RPBE on r2SCAN geometries run on K atom occupying an Ti site in amorphous TiN, site-averaged (remark: not checked against measurements; a learned potential made the glass; some hops end in hardly any well; sites were chosen for an easy hop of the host's atom) finished: barrier to hop into a neighbouring Ti vacancy = 0.64 eV
r2SCAN molecular dynamics run on reconstructed variant of F-bearing amorphous SiO₂, one impact of a neutral 25 eV Ar atom, incident along the normal, aimed at a point 0.1 Å from the highest atom, which is F, on a line that passes 0.10 Å from F 0.8 Å above the top and 1.02 Å from Si 0.4 Å below the top, slab at 0 K (remark: the total energy wasn't well conserved; the slab is thin for this impact; one trajectory, not a mean; a learned potential made the glass) finished: kinetic energy of the atoms that stay (at the run's end, after 979 fs) = 1.34 eV, gain in potential energy (at the run's end, after 979 fs) = 4.94 eV, energy carried off by the damping that stands for the surrounding solid (at the run's end, after 979 fs) = 19.44 eV
RPBE//rev-vdW-DF2 run on atomic H coadsorbed with Cp on Ir(111) (Cp preadsorbed at 1.9 per nm²), 1.61 nm² surface supercell (remark: the same calculation in rev-vdW-DF2 missed its lab check on clean surfaces; the layer has a lower arrangement that the search missed; the clean surface's cell may differ in width) finished: change in adsorption energy from the clean surface (positive if weaker) = 0.02 eV
r2SCAN ΔSCF run on InP, Se substituting for P, charge +1, atom: In with 3 P at 2.53 Å and 1 Se at 2.72 Å, 2.7 Å from the defect (remark: such values missed their lab check, which had only other elements; one k-point can split like atoms by about 0.3 eV) finished: core-level In 3d binding-energy shift (relative to the perfect crystal) = 0.54 eV, initial-state part of the In 3d shift (relative to the perfect crystal) = 0.50 eV, final-state (screening) part of the In 3d shift (relative to the perfect crystal) = 0.04 eV
DFT-r2SCAN run on germanium dangling bond back-bonded to three germanium atoms near the interface of Al₂O₃ with Ge(001), 0.7 Å into the Ge from interface 1, the upper (001) face of Ge against Al2O3, total charge 0, reaction: Ge-H + H′2 → Ge-H′ + HH′ (remark: one path at one site in one model; an end point may not be fully relaxed; more than one step, with one saddle converged; HSE06 and r2SCAN have different tops; not checked against measurements) finished: reverse barrier = 0.88 eV
DFT-HSE06 run on iron substituting for gallium near the interface of amorphous Al₂O₃ on amorphous InGaZnO₄, z = 0.4 Å into a-InGaZnO₄ (z = 0 at interface 2), bonding neighbors: 5 O (remark: one site in one model; this method missed its lab check) finished: isotropic Fe-57 hyperfine coupling of the atom with the most spin (charge state -1) = -18.6 MHz
LAK on r2SCAN geometries run on In-Zn-O in the amorphous phase (In:Zn at. ratio 1:1), In atom (bonded to 5 O at 2.07 to 2.28 Å), undefected host, quenched structure no. 7 (remark: such values missed their lab check, which had only other elements; a learned potential made the glass; the sign means little, as η is near 1) finished: quadrupole coupling C_Q of ¹¹⁵In = 159 MHz
ωB97X-D3(BJ) run on reactant complex of the gas-phase abstraction Ru(CH2CHCHCH2)(PhEt) + O → Ru(cyclo[C(CHCH3)CHCHCHCHCH])(CH2CHCHCH2) + OH, triplet; PhEt: ethylbenzene finished: entropy at 298 K and 1 bar relative to the separated reactants = -94.6 J/(mol K), Ru-O distance (additional bond between the two reactants) = 1.72 Å, Ru-O Mayer bond order (additional bond between the two reactants) = 1.63, total Hirshfeld charge on the first reactant's atoms = 0.41 e, net spin population on the first reactant's atoms = 1.50
r2SCAN+rVV10 run on amorphous HfF₄ (a-HfF₄), ligand transfer F* + SiCl3(CH3) → Cl* + SiFCl2(CH3), which hands Cl to a top Hf atom (originally bonded to 6 F), surface unit cell of 1.39 nm² (remark: this method missed its lab check on barriers; one site of one small amorphous model) finished: activation barrier (from the adsorbed state) = 0.61 eV, transition-state energy (relative to the separated reactants) = -0.04 eV, reverse barrier (from the adsorbed products) = 0.90 eV, overall barrier (largest rise from any state to a later one, desorption included) = 0.61 eV
RPBE on r2SCAN geometries run on K atom dissolved interstitially in amorphous TaB₂, atom relaxed after insertion at the largest voids, unweighted mean over sites (remark: the same calculation in r2SCAN missed its lab check; a learned potential made the glass; single hops understate the barrier to diffusion) finished: barrier of the easiest single hop = 1.88 eV, solution energy at the easiest hop's saddle (against bulk K) = 7.57 eV
ωB97M-V/C-PCM//B3LYP-D4 run on acid hydrolysis of the Zr–O bond in the ZrO₂ cluster model Zr(OH)₃-OZr(OH)₃ by aqueous H₃O⁺, hydrolytic pathway, 1 M etchant, 6 added explicit waters (remark: this method missed its lab check; includes the metal's uptake of water; the metal may hold too few waters; forms with a further bridge, which can be much lower, were left out) finished: Gibbs energy of the reactant complex relative to the separated reactants (25 °C) = -182.1 kJ/mol, Gibbs energy of the transition state relative to the separated reactants (Zr-O forms and Zr-O breaks, 25 °C) = -110.6 kJ/mol, Gibbs energy of the product complex relative to the separated reactants (25 °C) = -149.1 kJ/mol
r2SCAN+rVV10 run on a-Si₂N₂O slab carrying 1.7 NH₂, 3.4 OH and 3.4 NH per nm² of surface, etch step (*N)(*O)2SiF + HF(g) → (*N)(*O)SiF2 + *OH (HF breaking the Si-O back bond), initial d(Si–F) = 1.59 Å, d(Si–O) = 1.62 and 1.62 Å, d(Si–N) = 1.70 Å at the reacting Si, cleaved bond 1.62 Å, cell area 1.18 nm² (remark: not checked against measurements; its edge-sharing tetrahedra may be unusually reactive; one patch of a glass that a learned potential made; one site of one small amorphous model; the surface is metastable, as it has a lower form) finished: reaction energy (from the separated reactants to the product) = -0.46 eV